Computed values

We ran LDA on tetragonal CsPb2Cl5 (I4/mcm) (on the lattice of CsPb2Br5) and found that its average distance from each atom to its closest neighbor is 2.902 angstrom and its average Cl-site bond length (first coordination sphere) is 2.913 angstrom.
When a two-dimensional (2D) nanosheet of platinum(IV) selenide (PtSe₂) (biaxial in-plane strain ε = +3%) is calculated with PBEsol, the average distance from each atom to its closest neighbor is 2.523 angstrom, the geometric thickness (center to center of the outermost atoms) is 2.473 angstrom, the distance from platinum to the closest atom in its first coordination shell is 2.523 angstrom and the first-shell Pt bond distance (max.) is 2.523 angstrom.